Simulation summary

compound  space group  case  theory  result  observed
triclinic BeAl2Ge2As4  P1, #1  -  r2SCAN+rVV10  mass density 4.39 g/cc; energy relative to competing phases 15 meV atom⁻¹; cohesive energy per atom 3.89 eV atom⁻¹  -
hexagonal Ni3Pd3Si2B  P-62m, #189  -  r²SCAN  mass density 8.91 g/cc; energy relative to competing phases 94 meV atom⁻¹; cohesive energy per atom 5.09 eV atom⁻¹; N(E_F) 0.41 per eV per atom  -
tetragonal SrMn2Co2Al2Sn2  P4mm, #99  -  r²SCAN  mass density 6.06 g/cc; energy relative to competing phases 214 meV atom⁻¹; cohesive energy per atom 3.74 eV atom⁻¹; N(E_F) 0.43 per eV per atom  -
monoclinic Mo3O5  P21/c, #14  -  r2SCAN+U  mass density 6.50 g/cc; energy relative to competing phases 49 meV atom⁻¹  -
triclinic GdInO2  P-1, #2  -  r²SCAN  mass density 7.66 g/cc; energy relative to competing phases 69 meV atom⁻¹; cohesive energy per atom 5.67 eV atom⁻¹; N(E_F) 0.09 per eV per atom  -
hexagonal CaAlSi4N7  P63mc, #186  -  r²SCAN  mass density 3.48 g/cc; energy relative to competing phases 55 meV atom⁻¹; cohesive energy per atom 5.81 eV atom⁻¹  -
Ga4Al2Te3S3  Cmc21  -  r2SCAN+rVV10  mass density 4.29 g/cc; energy relative to competing phases 84 meV atom⁻¹; cohesive energy per atom 3.67 eV atom⁻¹  -
tetragonal Ba5TbTe3  I4/mmm, #139  -  r²SCAN  mass density 4.69 g/cc; energy relative to competing phases 33 meV atom⁻¹; N(E_F) 0.43 per eV per atom  -
orthorhombic Y2Cr2S5  Pnma, #62  -  r2SCAN+rVV10  mass density 4.15 g/cc; energy relative to competing phases 49 meV atom⁻¹; cohesive energy per atom 5.21 eV atom⁻¹; N(E_F) 0.16 per eV per atom  -
YTiN  P-421m  -  r²SCAN  mass density 5.09 g/cc; energy relative to competing phases 46 meV atom⁻¹; cohesive energy per atom 5.87 eV atom⁻¹; N(E_F) 0.41 per eV per atom  -
Te2S  Pmc21  -  r2SCAN+rVV10  mass density 5.31 g/cc; energy relative to competing phases 17 meV atom⁻¹; cohesive energy per atom 2.68 eV atom⁻¹  -
trigonal Mg9Tc(CN2)10  P-3m1, #164  -  r²SCAN  mass density 2.76 g/cc; energy relative to competing phases 55 meV atom⁻¹; cohesive energy per atom 5.47 eV atom⁻¹; N(E_F) 0.03 per eV per atom  -
monoclinic Li7O2  P21/m, #11  -  r²SCAN  mass density 1.17 g/cc; energy relative to competing phases 26 meV atom⁻¹; cohesive energy per atom 3.15 eV atom⁻¹; N(E_F) 0.16 per eV per atom  -
tetragonal SrCo2P2  I4/mmm, #139  -  GGA-PBEsol  mass density 5.59 g/cc; energy relative to competing phases -67 meV atom⁻¹; N(E_F) 0.68 per eV per atom  -
orthorhombic Na2IrO4  Pbca, #61  -  HSE  mass density 5.94 g/cc; energy relative to competing phases 86 meV atom⁻¹  -
tetragonal CsV2CTe2  P4/mmm, #123  -  r²SCAN  mass density 5.59 g/cc; energy relative to competing phases 215 meV atom⁻¹; cohesive energy per atom 4.28 eV atom⁻¹; N(E_F) 0.08 per eV per atom  -
ZrWTe4  P312  -  r2SCAN+rVV10  mass density 7.52 g/cc; energy relative to competing phases 24 meV atom⁻¹; cohesive energy per atom 4.63 eV atom⁻¹; N(E_F) 0.09 per eV per atom  -
CaMgRh2O5  Pbam  -  r²SCAN  mass density 6.02 g/cc; energy relative to competing phases 58 meV atom⁻¹; cohesive energy per atom 5.10 eV atom⁻¹  -
Zr2TiN4  Pnma  -  r²SCAN  mass density 5.04 g/cc; cohesive energy per atom 6.77 eV atom⁻¹  -
orthorhombic PO2  Pnma, #62  -  r2SCAN+rVV10  mass density 2.92 g/cc; cohesive energy per atom 5.09 eV atom⁻¹  P2O4 (phase not stated): density = 2.54 g/cm³ (molecular formula P4O8)
monoclinic YFeScCrN4  C2/m, #12  -  r²SCAN  mass density 5.65 g/cc; energy relative to competing phases 34 meV atom⁻¹; cohesive energy per atom 5.69 eV atom⁻¹  -
tetragonal In8C  P42/mcm, #132  -  r²SCAN  mass density 6.76 g/cc; cohesive energy per atom 2.83 eV atom⁻¹; N(E_F) 0.45 per eV per atom  -
tetragonal BaAcGe3  I-42d, #122  -  HSE  mass density 6.38 g/cc; energy relative to competing phases 23 meV atom⁻¹  -
tetragonal GaSbO4  I41md, #109  ISPIN = 1  r²SCAN  mass density 6.58 g/cc; cohesive energy per atom 4.59 eV atom⁻¹  GaSbO4 (rutile, P42/mnm): density = 6.54 g/cm³
monoclinic VOF  P2/m, #10  -  r2SCAN+U  mass density 4.42 g/cc  VOF (rutile, P42/mnm): density = 4.46 g/cm³ (directly observed density)
triclinic Cu3ZnFe8O16  P1, #1  -  r2SCAN+U  mass density 5.36 g/cc; energy relative to competing phases 24 meV atom⁻¹  -
monoclinic Ni2MoS5  P21/m, #11  -  r2SCAN+rVV10  mass density 4.75 g/cc; energy relative to competing phases 87 meV atom⁻¹; cohesive energy per atom 4.49 eV atom⁻¹; N(E_F) 0.30 per eV per atom  -
NiGe4  R-3m  -  r²SCAN  mass density 6.08 g/cc; energy relative to competing phases 96 meV atom⁻¹; cohesive energy per atom 4.04 eV atom⁻¹; N(E_F) 0.28 per eV per atom  -
tetragonal Mn2CrO6  P42/mnm, #136  -  r²SCAN  mass density 5.16 g/cc; energy relative to competing phases 14 meV atom⁻¹; cohesive energy per atom 5.05 eV atom⁻¹  -
orthorhombic Ti6CrFe5N2  Imma, #74  -  r²SCAN  mass density 6.23 g/cc; energy relative to competing phases 50 meV atom⁻¹; cohesive energy per atom 5.28 eV atom⁻¹; N(E_F) 0.37 per eV per atom  -
tetragonal Sr2C  P4/mmm, #123  -  r²SCAN  mass density 2.88 g/cc; cohesive energy per atom 3.77 eV atom⁻¹; N(E_F) 0.684 per eV per atom  -
monoclinic Zn4PF5  P21, #4  -  r2SCAN+rVV10  mass density 4.90 g/cc; energy relative to competing phases 53 meV atom⁻¹; cohesive energy per atom 3.45 eV atom⁻¹  -